When BaAgTe2 (P4/nmm) is calculated with r2SCAN+rVV10, the V/N is 31.1 Å^3/atom.
When the Sc-Co-Ni-In compound ScCoNiIn (F-43m) is calculated with r2SCAN meta-GGA, the Sc 3d orbital occupancy per atom is 2.0, the centre of gravity of the occupied Sc 3d states with respect to the Fermi energy is -2.11 eV, the Co 3d orbital occupancy per atom is 7.8, the centre of gravity of the occupied Co 3d states with respect to the Fermi energy is -2.06 eV, the Ni 3d orbital occupancy per atom is 8.9 and the centre of gravity of the occupied Ni 3d states with respect to the Fermi energy is -1.89 eV.
When the thulium silver telluride TmAgTe2 (P-3m1) is calculated with r2SCAN+rVV10 shifted to the HSE06 gap, the refractive index for 589 nm light polarised normal to the c axis is 4.48 and the refractive index for 589 nm light polarised parallel to the c-axis is 3.98.
When the barium aluminum tin germanide Ba3Al2SnGe (Imm2) is calculated with r2SCAN meta-GGA, the V/N is 34.1 Å^3/atom.
We ran r2SCAN meta-GGA on the magnesium gold oxide MgAu2O4 (I41/a) and found that its pressure coefficient of the band gap dE_g/dP is -5.1 meV/GPa, its calculated band-gap deformation potential dE_g/d ln V is 0.56 eV, its calculated aV (lowest direct gap) is 0.56 eV and its incompressibility K is 109 GPa.
We ran r2SCAN meta-GGA on the silver zinc oxide Ag2ZnO2 (P43212) and found that its average Bader charge of Ag is 0.49 e, its average Bader charge of Zn is 1.30 e and its average Bader charge of O is -1.14 e.
We ran r2SCAN meta-GGA on the Hf-Al compound Hf5Al11 (P4mm) and found that its small-sphere absorption in water over the 400–700 nm range is 11 μm²/μm³ and its small-sphere absorption in water over the 700–1350 nm range is 4.3 μm²/μm³.
When BaAu2GeS4 (I222) is calculated with r2SCAN+rVV10, the modulus of rigidity is 11.9 GPa, the elastic modulus (E) is 32.4 GPa, the ν is 0.36, the density is 6.17 g/cm³, the incompressibility K is 35.8 GPa and the universal anisotropy index A^U is 1.9.